Computed values

rev-vdW-DF2 predicts that ordered ZnTe0.75Se0.25 (P-43m) (remark: doubtful: it includes the strain energy of another functional's geometry) has a mixing energy relative to ZnTe and ZnSe in the F-43m structure of 18.41 meV atom⁻¹. DFT (PBEsol) predicts that S substituting for N in WC-type NbN (P-6m2) (1 in 18) has an a-axis length of 2.957 Å, a c-axis lattice parameter of 2.879 Å, an average distance from the dopant site to its 6 nearest neighbors of 2.332 Å and a relative change in mean atomic volume of 2.412 %. DFT (PBE) predicts that a neutral P_i center in InGaPAs (Cm) (36-atom cell) has a total spin magnetic moment of the cell of 0.973 μB and a largest local magnetic moment (spin contribution) of 0.148 μB. DFT (PBE) predicts that the NiAs-type IrSn (10-10) surface (P63/mmc) (3.5 Å film) (remark: doubtful: it includes the strain energy of another functional's geometry) has a surface formation energy of 1.32 J/m^2. DFT (PBE) gives a Ga_Si center (site 1 of 2) in SiO2 (P-1) (1 in 12) an a-axis length of 5.120 Å, a unit cell dimension b of 7.563 Å, a c-axis lattice parameter of 7.643 Å, an average distance from the dopant site to its 4 nearest neighbors of 1.826 Å and a relative change in mean atomic volume of 3.277 %. HSE06@PBE predicts that a 2D sheet of PbSnO2 (P4mm) (2 layers) (remark: doubtful) has an IP of 6.02 eV. DFT-LDA gives the Ca2Au2Pb (100) surface (P4/mbm) (7.9 Å film) an E_vac − EF of 3.51 eV. DFT (PBEsol) predicts that the Cr2Te3 (11-20) surface (R-3) (13.5 Å film) has a magnetic moment of 1.20 Bohr magnetons per atom. GFN1-xTB (tight binding) predicts that SnGe2Si (Cm) has a mixing energy relative to Ge3Si and Sn3Si in the R3m structure of -161.2 meV atom⁻¹. PBE+D3 predicts that the ZnHgSTe (11-20) surface (R3m) (4.3 Å film) has an IP of 5.46 eV. DFT (r2SCAN) predicts that the CdHfO3 (001) surface (C2/m) (7.1 Å film) has an IP of 6.44 eV. DFT (PBE) predicts that a Ge_Ga center in La2GaAlO6 (R-3) (1 in 4) has a total spin magnetic moment of the cell of 0.999 μB and a largest local magnetic moment (spin contribution) of 0.343 μB.